{"formula": "O4Rb3Ta", "sg": "P213, No. 198", "xc": "r2SCAN", "volume [Å³/atom]": 22}
{"formula": "AsBMgO5", "sg": "P21/c, No. 14", "xc": "r2SCAN", "calculated E_g [eV]": 4.0}
{"formula": "Y3Ni2RhSb3", "sg": "Imm2", "xc": "r2SCAN", "ρ [g cm⁻³]": 7.19, "energy above the convex hull of competing phases [meV atom⁻¹]": 26, "cohesive energy per atom [eV atom⁻¹]": 4.87, "density of states at the Fermi energy [per eV per atom]": 0.45}
{"formula": "BaCuLaO6Ti", "sg": "Pma2, No. 28", "xc": "r2SCAN+U", "volume [Å³/atom]": 12}
{"formula": "BaIn3Mo11NbS12", "sg": "Pm, No. 6", "xc": "r2SCAN+rVV10", "bulk modulus [GPa]": 53}
{"formula": "lutetium disilicate (Lu2Si2O7)", "sg": "Fd-3m, No. 227", "case": "copper interstitial (Cu_i)", "xc": "r2SCAN, against HSE06's band edges", "donor CTL below the CB minimum [eV]": 1.25, "acceptor ionisation energy (E_A − E_V) [eV]": 5.76, "deepest defect level measured from the nearest band edge [eV]": 1.68}
{"formula": "Al3BeC4Pa", "sg": "Cm, No. 8", "xc": "r2SCAN", "bulk modulus [GPa]": 171}
{"formula": "Fe2Ni3", "sg": "C2/m, No. 12", "xc": "r2SCAN", "ρ [g cm⁻³]": 8.65, "energy above the convex hull of competing phases [meV atom⁻¹]": 41, "cohesive energy per atom [eV atom⁻¹]": 4.72, "density of states at the Fermi energy [per eV per atom]": 0.66}